Simulation summary

TlMgFe2Cl8 (P-1)
functional: HSE06
size of the largest magnetic moment inside any iron atomic sphere: 4.05 Bohr magnetons
size of the largest magnetic moment inside any chlorine atomic sphere: 0.22 Bohr magnetons

CeTa2VO8 (C2/m)
functional: HSE06
size of the largest magnetic moment inside any vanadium atomic sphere: 1.54 Bohr magnetons
size of the largest magnetic moment inside any cerium atomic sphere: 0.93 Bohr magnetons

hexagonal Ca5(O2)(PO4)3 (P6_3/m, #176)
functional: HSE06
size of the largest magnetic moment inside any oxygen atomic sphere: 0.35 Bohr magnetons

tetragonal CoPa4O10 (I4/m, #87)
functional: HSE06
size of the largest magnetic moment inside any cobalt atomic sphere: 2.77 Bohr magnetons
size of the largest magnetic moment inside any protactinium atomic sphere: 0.64 Bohr magnetons

Sc7CCl12 (R3)
functional: HSE06
size of the largest magnetic moment inside any scandium atomic sphere: 0.40 Bohr magnetons

rhombohedral YRh4O8 (R-3m, #166)
functional: HSE06
size of the largest magnetic moment inside any oxygen atomic sphere: 0.26 Bohr magnetons
size of the largest magnetic moment inside any rhodium atomic sphere: 0.16 Bohr magnetons

monoclinic KCu4F8 (C2/m, #12)
functional: HSE06
size of the largest magnetic moment inside any copper atomic sphere: 0.67 Bohr magnetons

Cu3TiO4 (C2/m)
functional: HSE06
size of the largest magnetic moment inside any copper atomic sphere: 0.73 Bohr magnetons
size of the largest magnetic moment inside any oxygen atomic sphere: 0.12 Bohr magnetons

monoclinic Ba2YF8 (C2/m, #12)
functional: HSE06
size of the largest magnetic moment inside any fluorine atomic sphere: 0.40 Bohr magnetons

NaBa3PdO6 (R-3c)
functional: HSE06
size of the largest magnetic moment inside any palladium atomic sphere: 0.37 Bohr magnetons
size of the largest magnetic moment inside any oxygen atomic sphere: 0.13 Bohr magnetons

trigonal KMgMnBr6 (P-31c, #163)
functional: HSE06
size of the largest magnetic moment inside any manganese atomic sphere: 4.19 Bohr magnetons

monoclinic FeCl2 (C2/m, #12)
functional: HSE06
size of the largest magnetic moment inside any iron atomic sphere: 3.62 Bohr magnetons
experiment: FeCl2 (hexagonal, R-3m): ordered moment 4.4 μB (for Fe, neutron diffraction)

trigonal BaPdSbO6 (P312, #149)
functional: HSE06
size of the largest magnetic moment inside any palladium atomic sphere: 0.29 Bohr magnetons
size of the largest magnetic moment inside any oxygen atomic sphere: 0.23 Bohr magnetons

AgMgMnCl6 (P-31c)
functional: HSE06
size of the largest magnetic moment inside any manganese atomic sphere: 4.16 Bohr magnetons

trigonal NaSrZnF6 (P312, #149)
functional: HSE06
size of the largest magnetic moment inside any zinc atomic sphere: 0.31 Bohr magnetons
size of the largest magnetic moment inside any fluorine atomic sphere: 0.12 Bohr magnetons

cubic Ba2FeRhO6 (Fm-3m, #225)
functional: HSE06
size of the largest magnetic moment inside any iron atomic sphere: 4.11 Bohr magnetons
size of the largest magnetic moment inside any rhodium atomic sphere: 1.15 Bohr magnetons
size of the largest magnetic moment inside any oxygen atomic sphere: 0.24 Bohr magnetons